Computed values

Task: estimate the SevenNet-l3i5 (machine-learned potential) result for Rb replacing Ba (next to 6 Ba, 3 Pt and 4 Si) in Ba2PtSi (Amm2, no. 38) (sublattice concentration 1/16) (remark: doubtful: it relaxed to a cell whose proportions differ from the given one's by over 8%).
Answer: substitution energy E_sub 0.9 eV

Task: estimate the HSE06 result for MnRhTe (F-43m, no. 216).
Answer: net spin moment 1.4 μ_B/atom

Task: estimate the PET-OMat-S (machine-learned potential) result for Cd4Te2SSe (Cm, no. 8).
Answer: K0 40 GPa

Task: estimate the PET-OMat-S (machine-learned potential) result for B4Si4Ge4AsP3 (P-4, no. 81).
Answer: formation energy 0.0 eV/atom